Computed values

2H-YCuO2 in P63/mmc / CAM-B3LYP / median energy of the optical transitions: 12.31 eV
Rb2TiF6 in Fm-3m / PBEsol / median energy of the optical transitions: 11.36 eV